Pbcn-Hf0.5Zr0.5O2 containing 6.25 at.% Al (cation basis) and 3.12 at.% F (anion basis), zero external stress, random alloy modelled by one Hf15Zr15Al2O62F2 SQS / r2SCAN+rVV10 (remark: not checked against measurements) / shortest pseudocubic lattice parameter 4.934 angstrom / middle pseudocubic lattice parameter 5.165 angstrom / longest edge of the pseudocubic cell 5.634 angstrom
antipolar Pbca phase of ZrO2 with Zn substituted on 3.12% of the cation sites and 1.56% of the O sites vacant for charge compensation, in-plane lattice fixed to the polar phase's (001) plane at 0% biaxial strain, most stable orientation of this phase, one Zr31ZnO63 special quasirandom structure / r2SCAN+rVV10 (remark: not checked against measurements) / shortest pseudocubic lattice parameter 5.037 angstrom / middle pseudocubic lattice parameter 5.058 angstrom / longest edge of the pseudocubic cell 5.264 angstrom
polar orthorhombic HfO2 (space group 29) with cation-site Sc at 6.25% and compensating O vacancies on 1.56% of the O sublattice, in-plane lattice fixed to the polar phase's (001) plane at +2% biaxial strain, most stable orientation of this phase, one Hf30Sc2O63 special quasirandom structure / DFT (LDA) (remark: not checked against measurements) / shortest pseudocubic lattice parameter 4.914 angstrom / middle pseudocubic lattice parameter 5.076 angstrom / longest edge of the pseudocubic cell 5.278 angstrom
polar orthorhombic (Pca21) HfO2 with Gd on 12.5% of the cation sites and compensating vacancies on 3.12% of the O sites, clamped to the polar phase's (111) plane at +2% biaxial strain, in its own lowest orientation, one quasi-random Hf28Gd4O62 cell / r2SCAN+rVV10 (remark: not checked against measurements) / shortest pseudocubic lattice parameter 5.114 angstrom / middle pseudocubic lattice parameter 5.144 angstrom / longest edge of the pseudocubic cell 5.286 angstrom
HfO2 + 3.12 at.% Ca + 6.25 at.% Nb (cation basis), orthorhombic Pbca, antipolar, zero external stress, random alloy modelled by one Hf29Nb2CaO64 SQS / DFT-PBEsol (remark: not checked against measurements) / shortest pseudocubic lattice parameter 4.989 angstrom / middle pseudocubic lattice parameter 5.049 angstrom / longest edge of the pseudocubic cell 5.218 angstrom
P42/nmc tetragonal ZrO2 containing 6.25% calcium and 12.5% tantalum on the metal sites, zero external stress, random alloy modelled by one Zr26Ta4Ca2O64 SQS / hybrid DFT (HSE06) (remark: not checked against measurements; the tetragonal cell is distorted, and is tetragonal only on average) / shortest pseudocubic lattice parameter 5.085 angstrom / middle pseudocubic lattice parameter 5.106 angstrom / longest edge of the pseudocubic cell 5.286 angstrom
antipolar Pbca phase of HfO2 with In substituted on 6.25% of the cation sites and 1.56% of the O sites vacant for charge compensation, in-plane lattice fixed to the polar phase's (111) plane at 0% biaxial strain, most stable orientation of this phase, one Hf30In2O63 special quasirandom structure / r2SCAN+rVV10 (remark: not checked against measurements) / shortest pseudocubic lattice parameter 5.014 angstrom / middle pseudocubic lattice parameter 5.047 angstrom / longest edge of the pseudocubic cell 5.228 angstrom
polar orthorhombic HfO2 (space group 29) with cation-site La at 6.25% and compensating O vacancies on 1.56% of the O sublattice, in-plane lattice fixed to the polar phase's (001) plane at -3% biaxial strain, most stable orientation of this phase, one Hf30La2O63 special quasirandom structure / r2SCAN+rVV10 (remark: not checked against measurements) / shortest pseudocubic lattice parameter 4.892 angstrom / middle pseudocubic lattice parameter 5.106 angstrom / longest edge of the pseudocubic cell 5.322 angstrom
monoclinic (P21/c) Hf0.5Zr0.5O2 with Sc on 6.25% of the cation sites and Cl on 3.12% of the anion sites, stress-free, one quasi-random Hf15Zr15Sc2O62Cl2 cell / hybrid DFT (HSE06) (remark: not checked against measurements) / shortest pseudocubic lattice parameter 5.151 angstrom / middle pseudocubic lattice parameter 5.236 angstrom / longest edge of the pseudocubic cell 5.281 angstrom
antipolar o-HfO2 (Pbca) with Ce substituted at 12.5% of the cation sites, in-plane lattice fixed to the polar phase's (111) plane at 0% biaxial strain, most stable orientation of this phase, one Hf28Ce4O64 special quasirandom structure / DFT (LDA) (remark: not checked against measurements) / shortest pseudocubic lattice parameter 5.025 angstrom / middle pseudocubic lattice parameter 5.063 angstrom / longest edge of the pseudocubic cell 5.211 angstrom
polar orthorhombic ZrO2 (space group 29) with cation-site Al at 12.5% and compensating O vacancies on 3.12% of the O sublattice, in-plane lattice fixed to the polar phase's (001) plane at 0% biaxial strain, most stable orientation of this phase, one Zr28Al4O62 special quasirandom structure / DFT (r2SCAN) (remark: not checked against measurements; the best-oriented polar phase is strongly distorted) / shortest pseudocubic lattice parameter 5.037 angstrom / middle pseudocubic lattice parameter 5.049 angstrom / longest edge of the pseudocubic cell 5.267 angstrom
antipolar Pbca phase of Hf0.5Zr0.5O2 with Tm substituted on 12.5% of the cation sites and 3.12% of the O sites vacant for charge compensation, zero external stress, random alloy modelled by one Hf14Zr14Tm4O62 SQS / DFT-PBEsol (remark: not checked against measurements) / shortest pseudocubic lattice parameter 5.049 angstrom / middle pseudocubic lattice parameter 5.112 angstrom / longest edge of the pseudocubic cell 5.244 angstrom
tetragonal (P42/nmc) HfO2 with Ba on 6.25% of the cation sites and compensating vacancies on 3.12% of the O sites, clamped to the polar phase's (111) plane at 0% biaxial strain, in its own lowest orientation, one quasi-random Hf30Ba2O62 cell / DFT (LDA) (remark: not checked against measurements; the tetragonal cell is distorted, and is tetragonal only on average) / shortest pseudocubic lattice parameter 5.040 angstrom / middle pseudocubic lattice parameter 5.106 angstrom / longest edge of the pseudocubic cell 5.126 angstrom
monoclinic P21/c ZrO2 doped with 6.25% Sn on the cation sites, in-plane lattice fixed to the polar phase's (001) plane at +2% biaxial strain, most stable orientation of this phase, one Zr30Sn2O64 special quasirandom structure / r2SCAN+rVV10 (remark: not checked against measurements) / shortest pseudocubic lattice parameter 5.149 angstrom / middle pseudocubic lattice parameter 5.158 angstrom / longest edge of the pseudocubic cell 5.381 angstrom
Hf0.5Zr0.5O2 in the antipolar orthorhombic Pbca structure with a non-compensated O vacancy content of 1.56% (per O site), in-plane lattice fixed to the polar phase's (001) plane at +2% biaxial strain, most stable orientation of this phase, one Hf16Zr16O63 special quasirandom structure / DFT (r2SCAN) (remark: not checked against measurements) / shortest pseudocubic lattice parameter 4.946 angstrom / middle pseudocubic lattice parameter 5.153 angstrom / longest edge of the pseudocubic cell 5.369 angstrom
Hf0.5Zr0.5O2 + 6.25 at.% La + 6.25 at.% Ta (cation basis), orthorhombic Pbca, antipolar, in-plane lattice fixed to the polar phase's (001) plane at -2% biaxial strain, most stable orientation of this phase, one Hf14Zr14La2Ta2O64 special quasirandom structure / DFT (LDA) (remark: not checked against measurements) / shortest pseudocubic lattice parameter 4.934 angstrom / middle pseudocubic lattice parameter 5.112 angstrom / longest edge of the pseudocubic cell 5.217 angstrom
antipolar o-Hf0.5Zr0.5O2 (Pbca) with Ce substituted at 12.5% of the cation sites, in-plane lattice fixed to the polar phase's (111) plane at +2% biaxial strain, most stable orientation of this phase, one Hf14Zr14Ce4O64 special quasirandom structure / DFT-PBEsol (remark: not checked against measurements) / shortest pseudocubic lattice parameter 5.122 angstrom / middle pseudocubic lattice parameter 5.151 angstrom / longest edge of the pseudocubic cell 5.309 angstrom
polar orthorhombic (Pca21) HfO2 with Y on 6.25% of the cation sites and compensating vacancies on 1.56% of the O sites, clamped to the polar phase's (111) plane at 0% biaxial strain, in its own lowest orientation, one quasi-random Hf30Y2O63 cell / DFT-PBEsol (remark: not checked against measurements) / shortest pseudocubic lattice parameter 5.034 angstrom / middle pseudocubic lattice parameter 5.077 angstrom / longest edge of the pseudocubic cell 5.236 angstrom
antipolar Pbca phase of Hf0.75Zr0.25O2 with Ga substituted on 6.25% of the cation sites and 1.56% of the O sites vacant for charge compensation, zero external stress, random alloy modelled by one Hf23Zr7Ga2O63 SQS / DFT (r2SCAN) (remark: not checked against measurements) / shortest pseudocubic lattice parameter 5.007 angstrom / middle pseudocubic lattice parameter 5.070 angstrom / longest edge of the pseudocubic cell 5.219 angstrom
P21/c monoclinic phase of HfO2 with Ca dopants on 6.25% of cation sites and W co-dopants on 6.25%, zero external stress, random alloy modelled by one Hf28Ca2W2O64 SQS / hybrid DFT (HSE06) (remark: not checked against measurements) / shortest pseudocubic lattice parameter 5.135 angstrom / middle pseudocubic lattice parameter 5.178 angstrom / longest edge of the pseudocubic cell 5.309 angstrom